Calculated properties

[r2SCAN with HSE06's shift] melt-quenched amorphous (HfO2)0.778(Ta2O5)0.067(ZrO2)0.111(La2O3)0.044 (remark: a learned potential made the glass): computed Tauc band gap = 5.11 eV, refractive index at 633 nm = 2.114
[HSE06] melt-quenched amorphous Ge13.5Si20Se47.2S19.3 (at.%) (remark: a learned potential made the glass): computed bandgap energy with band tails omitted = 2.77 eV